Ta(C2H4)I4 adsorbed on Al-terminated Al3Ta(110) by r2SCAN+rVV10//rev-vdW-DF2 (remark: the same calculation in rev-vdW-DF2 missed its lab check) → reaction energy to form it from solid tantalum and gaseous CH4, HI and H2 -3.19 eV
HCO adsorbate on the Al/Co-terminated CoAl(110) facet by r2SCAN+rVV10//rev-vdW-DF2 (remark: the same calculation in rev-vdW-DF2 missed its lab check; the slab's lower magnetic state isn't used) → formation energy (gas-phase references: CH4, H2O, H2) 0.87 eV
cyclo[CH2CH2CHCHCH] adsorbed on W(110) by rev-vdW-DF2 (remark: this method missed its lab check) → energy of formation from CH4(g) and H2(g) 3.30 eV
(N2)_i in amorphous In–Ga–Zn–O (In:Ga:Zn = 1:3:2), at a site beside a void where it rests at charge 0 as an N2 molecule, with N bonded to no metal, and N bonded to no metal, Fermi level at the conduction band minimum, against N2 gas by HSE06 (remark: a learned potential made the glass; not checked against measurements; without dispersion; one site in one model) → formation energy of the defect in the 0 charge state 1.26 eV